Calculated properties

crystal; space group; case; method; remark; surface energy per unit area [J m-2]
LaAl3Te6; P4/ncc; (201) surface; r²SCAN+rVV10; perhaps lowered by a distortion; 0.4
N33 Sc7 Ta1 Ti22 W3; P1, #1; (110) facet; r2SCAN; -; 2.2
Au1 Ga4 Na3 O24 Si8; P2, #3; (121) facet; r2SCAN; -; 1.1
In3 S6 Sb1; P21/m, #11; (201) facet; r2SCAN; may be polar; 0.3
ordered K0.5Na0.5BTeO5; C2, #5; (20-1) facet; r2SCAN; perhaps lowered by a distortion; 0.2
Cr1 O6 Sc3; R-3, #148; (0001) facet; r2SCAN; may be polar; 1.7
As1 La1 S1; Pnma, #62; (101) facet; r2SCAN; -; 0.6
K4 Se6 Zr3; R-3m, #166; (0001) facet; r²SCAN+rVV10; -; 0.3